Simulation summary

At the r2SCAN+rVV10 level, the band of the Si-O stretch of OH bonded to Si (mixed with the bend of OH bonded to Si; antisymmetric Si-O stretch of OH bonded to Si; 5 modes per cell) at the reacting site before the step Si-O-H* + HfCl4 → Si-O-HfCl3* + HCl (earlier: SiCl4 binds at O-H and loses Cl as HCl, then H2O replaces the grafted group's Cl with OH, releasing HCl (three times)) on (101) surface of α-cristobalite SiO2 with 4.9 Q³ silanols/nm² (in-plane cell area of 1.6 nm²) (remark: such values missed their lab check in r2SCAN+rVV10) shows a lowest harmonic frequency in the band of 886 1/cm, a highest harmonic normal-mode frequency within the band of 951 1/cm, a harmonic vibrational wavenumber for light polarised along the surface normal of 927 1/cm and a harmonic wavenumber for an electric field parallel to the surface of 913 1/cm.